amorphous InGaZnO4 of low density (4.75 g/cm³), Zn atom (bonded to 4 O; 3.24 Å from the defect) at interstitial H (charge -1; as H on metal; nearest metals In at 1.7 Å, Zn at 3.2 Å, Ga at 3.4 Å, Ga at 3.7 Å and Zn at 3.8 Å) / LAK on r²SCAN geometries (remark: such values missed their lab check; a learned potential made the glass; usually not the lowest form at this charge) / quadrupole coupling C_Q of ⁶⁷Zn 31.9 MHz